First-principles data

1. Ni2Si2Ta [I4/mmm, tetragonal]: HSE06 (remark: without LO-TO splitting) maximum zone-center phonon frequency (no LO-TO splitting) 566 cm-1
2. AsAu3Te4 [I-42m, tetragonal], +0.75% biaxial strain parallel to (001): PBEsol (remark: without LO-TO splitting) maximum zone-center phonon frequency (no LO-TO splitting) 170 cm-1
3. BrHILu [P63mc, hexagonal]: r2SCAN+D3(BJ) (remark: without LO-TO splitting) maximum zone-center phonon frequency (no LO-TO splitting) 1037 cm-1
4. Cl4CsGeRb [I4mm, tetragonal], +1% axial strain in the [110] direction: PBEsol (remark: without LO-TO splitting) maximum zone-center phonon frequency (no LO-TO splitting) 202 cm-1
5. Hf3MoRu2 [P4/mmm]: PBEsol (remark: without LO-TO splitting) maximum zone-center phonon frequency (no LO-TO splitting) 221 cm-1
6. V2PtSi2 [Immm]: HSE06 (remark: without LO-TO splitting) maximum zone-center phonon frequency (no LO-TO splitting) 539 cm-1
7. Cd4S5Te2Zn3 [R3m, rhombohedral], (0001)-plane biaxial strain: +1%, cell clamped out of plane: Stillinger-Weber (force field) (remark: without LO-TO splitting) maximum zone-center phonon frequency (no LO-TO splitting) 420 cm-1
8. InGa3P3As [Amm2], +1% uniaxial strain along [001]: MACE-MPA-0+D3(BJ) (machine-learned potential) (remark: without LO-TO splitting) maximum zone-center phonon frequency (no LO-TO splitting) 361 cm-1